Task: estimate the r²SCAN+rVV10 on rescaled rev-vdW-DF2 geometries result for substitutional Ir at a site 2.3 Å below the Pt(111) surface (remark: the same calculation in rev-vdW-DF2 missed its lab check on pure metals).
Answer: substitution energy (Ir taken from solid Ir, Pt returned to solid Pt) 0.26 eV and segregation energy (from the like site 4.6 Å deep, negative if this site is favored) 0.04 eV

Task: estimate the RPBE on r²SCAN geometries result for substitutional Ta on the Ru site in amorphous Ru80P20 (arithmetic mean over sites) (remark: not checked against measurements; a learned potential made the glass).
Answer: substitution energy (against bulk Ta and bulk Ru) -1.24 eV

Q: What does r²SCAN give for substitutional Re on the Ru site in amorphous Ru50Zr50 (arithmetic mean over sites) (remark: not checked against measurements; a learned potential made the glass)?
A: The substitution energy (against bulk Re and bulk Ru) is 0.99 eV.

Q: What does r²SCAN+rVV10 on rescaled rev-vdW-DF2 geometries give for a single B-for-Ti substitution 0.8 Å under the mixed Si–Ti termination of TiSi(210) (setting with a > c > b, off-site relaxation of B) (remark: the same calculation in rev-vdW-DF2 missed its lab check on pure metals)?
A: The substitution energy (B taken from gaseous BH3 minus 3/2 H2, Ti returned to solid Ti) is 2.40 eV and the segregation energy (from the like site 5.1 Å deep, negative if this site is favored) is -0.68 eV.

Q: What does PBEsol on r²SCAN geometries give for substitutional Y on the Cu site in amorphous Cu50Zr50 (arithmetic mean over sites) (remark: not checked against measurements; a learned potential made the glass)?
A: The substitution energy (against bulk Y and bulk Cu) is 1.40 eV.

Q: What does rev-vdW-DF2 give for Al/Rh-terminated RhAl(110) with one outermost Al atom replaced by Sc (remark: this method missed its lab check on pure metals)?
A: The substitution energy (Sc taken from solid Sc, Al returned to solid Al) is -0.33 eV and the segregation energy (from the like site 4.3 Å deep, negative if this site is favored) is -0.42 eV.

Task: estimate the rev-vdW-DF2 result for Ir in place of one Ti atom 1.3 Å below the Si-terminated C49-TiSi2(021) surface (axes a < c < b) (remark: this method missed its lab check on pure metals; the real surface would probably be partly covered by its own adatoms).
Answer: substitution energy (Ir taken from solid Ir, Ti returned to solid Ti) 1.30 eV and segregation energy (from the like site 4.5 Å deep, negative if this site is favored) -0.92 eV

Task: estimate the BEEF-vdW on rescaled rev-vdW-DF2 geometries result for substitutional Ti at a site 4.4 Å below the Ru(10-11) surface (remark: the same calculation in rev-vdW-DF2 missed its lab check on pure metals).
Answer: substitution energy (Ti taken from solid Ti, Ru returned to solid Ru) -1.10 eV

Q: What does r²SCAN give for substitutional Mg on the Ta site in amorphous Ta75Si25 (arithmetic mean over sites) (remark: not checked against measurements; a learned potential made the glass)?
A: The substitution energy (against bulk Mg and bulk Ta) is 1.11 eV.

Task: estimate the PBEsol on r²SCAN geometries result for substitutional Nb on the W site in amorphous Ni55W45 (arithmetic mean over sites) (remark: not checked against measurements; a learned potential made the glass; only 1 site gave a value).
Answer: substitution energy (against bulk Nb and bulk W) -0.50 eV

Q: What does BEEF-vdW on rescaled rev-vdW-DF2 geometries give for Sb substituting for one Al atom at a depth of 2.9 Å in Al-terminated NiAl(100) (remark: the same calculation in rev-vdW-DF2 missed its lab check on pure metals; the clean slab may be magnetic)?
A: The substitution energy (Sb taken from gaseous SbH3 minus 3/2 H2, Al returned to solid Al) is 0.79 eV.

Task: estimate the RPBE on rescaled rev-vdW-DF2 geometries result for one Ir-for-Si substitution 4.4 Å deep in tetragonal MoSi2(112) with Si termination (remark: the same calculation in rev-vdW-DF2 missed its lab check on pure metals).
Answer: substitution energy (Ir taken from solid Ir, Si returned to solid Si) 2.56 eV

Task: estimate the r²SCAN result for In on Nb's site in amorphous NbN (mean over sites) (remark: not checked against measurements; a learned potential made the glass).
Answer: substitution energy (against bulk In and bulk Nb) 3.29 eV

Task: estimate the RPBE on r²SCAN geometries result for substitutional Re on the W site in amorphous W39Si23N38 (arithmetic mean over sites) (remark: not checked against measurements; a learned potential made the glass).
Answer: substitution energy (against bulk Re and bulk W) 0.34 eV

Q: What does BEEF-vdW on rescaled rev-vdW-DF2 geometries give for In in place of one Ti atom 3.8 Å below the Si/Ti-terminated Ti5Si3(0001) surface (remark: the same calculation in rev-vdW-DF2 missed its lab check on pure metals)?
A: The substitution energy (In taken from gaseous InH3 minus 3/2 H2, Ti returned to solid Ti) is 0.71 eV.

Q: What does r²SCAN+rVV10 on rescaled rev-vdW-DF2 geometries give for Co/Si-terminated CoSi2(110) with one outermost Co atom replaced by Zr (Zr does not stay on-site when relaxed) (remark: the same calculation in rev-vdW-DF2 missed its lab check on pure metals)?
A: The substitution energy (Zr taken from solid Zr, Co returned to ferromagnetic solid Co) is -0.21 eV and the segregation energy (from the like site 3.8 Å deep, negative if this site is favored) is -2.25 eV.

Q: What does r²SCAN give for substitutional Au on the W site in amorphous W36Si14N50 (arithmetic mean over sites) (remark: not checked against measurements; a learned potential made the glass; the glass settled further at some sites)?
A: The substitution energy (against bulk Au and bulk W) is 1.25 eV.

Task: estimate the BEEF-vdW on rescaled rev-vdW-DF2 geometries result for a single Zr-for-Si substitution 5.0 Å under the mixed Ni–Si termination of NiSi(010) (indices refer to a cell with b < a < c) (remark: the same calculation in rev-vdW-DF2 missed its lab check on pure metals).
Answer: substitution energy (Zr taken from solid Zr, Si returned to solid Si) 0.90 eV

Q: What does rev-vdW-DF2 give for H substituting for one Ir atom 4.6 Å beneath the stepped Ir(211) surface (H displaced to one side of the vacant site, energy includes forming the vacancy) (remark: this method missed its lab check on pure metals)?
A: The substitution energy (H taken from gaseous ½ H2, Ir returned to solid Ir) is 2.05 eV.

Task: estimate the PBEsol on r²SCAN geometries result for substitutional Zr on the Ti site in amorphous Ti35Al15N50 (arithmetic mean over sites) (remark: not checked against measurements; a learned potential made the glass).
Answer: substitution energy (against bulk Zr and bulk Ti) -0.03 eV

Q: What does rev-vdW-DF2 give for substitutional Nb at a site 1.2 Å below the Cu(110) surface (remark: this method missed its lab check on pure metals)?
A: The substitution energy (Nb taken from solid Nb, Cu returned to solid Cu) is 1.09 eV and the segregation energy (from the like site 3.7 Å deep, negative if this site is favored) is -0.08 eV.

Q: What does PBEsol on r²SCAN geometries give for Li on Ta's site in amorphous TaB2 (mean over sites) (remark: not checked against measurements; a learned potential made the glass)?
A: The substitution energy (against bulk Li and bulk Ta) is 1.12 eV.

Q: What does r²SCAN+rVV10 on rescaled rev-vdW-DF2 geometries give for substitutional Hf replacing one N atom at a depth of 2.1 Å beneath the TiN(100) surface (Hf does not stay on-site when relaxed) (remark: the same calculation in rev-vdW-DF2 missed its lab check on pure metals; metastable, as a structure with a displaced host atom lies over 1 eV lower)?
A: The substitution energy (Hf taken from solid Hf, N returned to gaseous NH3 minus 3/2 H2) is 12.26 eV and the segregation energy (from the like site 4.3 Å deep, negative if this site is favored) is 0.36 eV.

Q: What does BEEF-vdW on rescaled rev-vdW-DF2 geometries give for Zr substituting for one Si atom at a depth of 5.1 Å in Si-terminated PtSi(011) (indices refer to a cell with b < a < c) (remark: the same calculation in rev-vdW-DF2 missed its lab check on pure metals)?
A: The substitution energy (Zr taken from solid Zr, Si returned to solid Si) is 0.33 eV.